Computed values

HSE06 on r2SCAN geometries gives a metal with a share of the trapped electrons at interstitial H (charge -1; with two electrons trapped on metals) in underdense amorphous InGaZnO4 of density 4.75 g/cm³ (remark: such values missed their lab check; a learned potential made the glass; some sites may ionize in a larger cell; most sites include a lasting rearrangement of the glass; most sites are probably less stable than at charge +1) a site-averaged magnitude of the ⁷¹Ga NMR quadrupolar coupling C_Q (5 such Ga sites) of 22.0 MHz, a min abs(C_Q) of ⁷¹Ga for 5 sites with Ga as that atom of 18.4 MHz, a ⁷¹Ga QCC magnitude (C_Q), max. of 5 sites where the metal is Ga of 25.8 MHz and a 1σ width of the distribution of ⁷¹Ga quadrupolar coupling magnitudes C_Q over 5 sites where that atom is gallium of 3.2 MHz.